DFT results

Compound  Symmetry  System  Theory  Remark  Magnetic moment per atom [μ_B/atom]  expt.
FeCuN  #129  P = 12 GPa  r2SCAN+SOC  -  1.13  -
TiCu3  #139  fixed TiAl3 cell  r2SCAN-L  -  0.19  -
iron monoboride (FeB)  #63  -  BEEF-vdW  -  0.77  FeB (FeB type, Pnma): saturation moment per atom 0.56 μB (bulk magnetic measurements)
AgNi2VS4  #111  +2.4% uniaxial deformation along [110], cell otherwise fixed  LDA  -  0.20  -
Sc2NbVSi2  #115  -  HSE03  doubtful  0.28  -
MoMn2Pt  #123  fixed CrMn2Pt cell  r²SCAN  doubtful: a control may not isolate what it is meant to, or may not be quite as described  1.01  -
PbRe2O6  #162  -  HSE12s  -  0.44  -
Ti4NbCu3  #123  -  LDA  -  0.18  -
MnPd2PtO6  #65  under biaxial strain of -0.75% in the (001) plane  LDA+U  -  0.48  -
ordered FrMnBr0.5Cl2.5  #38  +1.6% [100] uniaxial strain  HSE06  not the ground state  1.00  -
corundum vanadium(III) oxide  -  under biaxial strain of -2% in the (10-10) plane  optB88-vdW+U  -  0.80  -
EuLiSF  #129  -  LDA (VWN)  -  1.75  -
nickel gallium sulfide (NiGa2S4)  #82  -  LDA  -  0.28  -
Ba2LaRuO6  #2  under biaxial strain of +0.5% in the (100) plane  TASK  not the ground state  0.30  -
TiNiIn  #194  fixed TiPtIn cell  LDA  -  0.00  -
anti-ThCr2Si2-type Er2BiO2  -  -  r²SCAN  -  1.13  -